{"formula": "Al2O3 on Al0.25Ga0.75N(0001)", "case": "N dangling bond (backed by three Al) with S in place of the N (charge 0; 0.7 Å into the Al0.25Ga0.75N from the interface at the N face (000-1) of Al0.25Ga0.75N; nearest its centre are S at 0.0 Å, Al at 2.2 Å and Al at 2.2 Å) in a stack", "xc": "PBEsol on HSE06 geometries", "remark": "atoms' shifts narrowly missed their lab check; one small model of the interface; the glass has partly ordered", "initial-state contribution to the defect-induced Al 2p binding-energy shift ΔE_B, averaged over 3 atoms at a distance of 2.2 Å from the defect center [eV]": 0.08, "defect-induced initial-state O 1s CLS of a single atom at 2.9 Å from the centre of the defect [eV]": -0.20, "defect-induced initial-state O 1s CLS of a single atom at 3.0 Å from the centre of the defect [eV]": -0.16, "initial-state contribution to the defect-induced N 1s binding-energy shift ΔE_B, averaged over 6 atoms at a distance of 3.2 Å from the defect center [eV]": -0.01, "defect-induced initial-state O 1s CLS of a single atom at 3.3 Å from the centre of the defect [eV]": -0.09, "initial-state contribution to the defect-induced N 1s binding-energy shift ΔE_B, averaged over 3 atoms at a distance of 3.4 Å from the defect center [eV]": 0.12}
{"formula": "amorphous Al2O3 with an orthorhombic Hf0.5Zr0.5O2(100) overlayer", "case": "O vacancy (charge -1; spin moment 1 μB; at the interface; nearest its centre are Al at 2.1 Å, Hf at 2.1 Å and Zr at 2.1 Å) in a stack", "xc": "PBEsol on HSE06 geometries", "remark": "atoms' shifts narrowly missed their lab check; one small model of the interface; the alloy is an ordered stand-in", "defect-induced initial-state Al 2p CLS of a single atom at 2.7 Å from the centre of the defect [eV]": -0.32, "initial-state O 1s BE shift due to the defect for the atom with the lower of 2 distinct values 2.7 Å from its center [eV]": -0.22, "change in O 1s binding energy on introducing the defect (initial-state model, 2-atom average for the higher-valued of 2 kinds of site 2.7 Å from the defect centre) [eV]": -0.05, "defect-induced initial-state O 1s CLS of a single atom at 2.8 Å from the centre of the defect [eV]": -0.12, "defect-induced initial-state O 1s CLS of a single atom at 2.9 Å from the centre of the defect [eV]": -0.22, "defect-induced initial-state O 1s CLS of a single atom at 3.1 Å from the centre of the defect [eV]": -0.38}
{"formula": "Al2O3 on GaN(0001)", "case": "interstitial H (charge -1; 4.2 Å into the amorphous Al2O3 from the interface at the Ga face (0001) of GaN; nearest its centre are H at 0.0 Å, Al at 1.6 Å and Al at 2.1 Å) in a stack", "xc": "PBEsol on HSE06 geometries", "remark": "atoms' shifts narrowly missed their lab check; one small model of the interface; the glass has partly ordered", "defect-induced initial-state Al 2p CLS of a single atom at 1.6 Å from the centre of the defect [eV]": -1.14, "defect-induced initial-state Al 2p CLS of a single atom at 2.1 Å from the centre of the defect [eV]": -0.37, "initial-state O 1s BE shift due to the defect for the atom with the lower of 2 distinct values 2.3 Å from its center [eV]": -0.94, "defect-induced initial-state O 1s binding-energy shift for one atom 2.3 Å from the defect center (higher-valued of 2 site types at that distance) [eV]": -0.77, "initial-state O 1s BE shift due to the defect for the atom with the lower of 2 distinct values 2.5 Å from its center [eV]": -0.91, "defect-induced initial-state O 1s binding-energy shift for one atom 2.5 Å from the defect center (higher-valued of 2 site types at that distance) [eV]": -0.13}
{"formula": "bilayer of a-HfO2 on top of a-Al2O3", "case": "O vacancy with added H (charge -1; 0.3 Å into the amorphous HfO2 from the interface; nearest its centre are H at 0.0 Å, Al at 1.6 Å and Hf at 2.0 Å) in a stack", "xc": "PBEsol on HSE06 geometries", "remark": "atoms' shifts narrowly missed their lab check; one small model of the interface; includes a wider rearrangement of the stack", "defect-induced initial-state Al 2p CLS of a single atom at 3.5 Å from the centre of the defect [eV]": -0.27, "defect-induced initial-state Al 2p CLS of a single atom at 3.7 Å from the centre of the defect [eV]": -0.81}
{"formula": "bilayer of a-Al2O3 on top of a-InGa3Zn2O8", "case": "O vacancy with added S (charge +6; 0.3 Å into the amorphous InGa3Zn2O8 from the interface; nearest its centre are S at 0.0 Å, O at 1.5 Å and O at 1.6 Å) in a stack", "xc": "PBEsol on HSE06 geometries", "remark": "atoms' shifts narrowly missed their lab check; one small model of the interface; includes a wider rearrangement of the stack; an unsure alignment; atoms move off their sites; the passivant doesn't stay bonded at the defect", "defect-induced initial-state Al 2p CLS of a single atom at 3.4 Å from the centre of the defect [eV]": 1.08, "defect-induced initial-state Ga 2p CLS of a single atom at 3.5 Å from the centre of the defect [eV]": 0.80, "defect-induced initial-state O 1s CLS of a single atom at 3.5 Å from the centre of the defect [eV]": 1.33, "defect-induced initial-state In 3d CLS of a single atom at 3.6 Å from the centre of the defect [eV]": 0.64}